Computed values

ordered Mg0.75Zn0.25O in Pmmm, (100) in-plane biaxial strain of +2% by AM05 -> V/N 10 Å^3/atom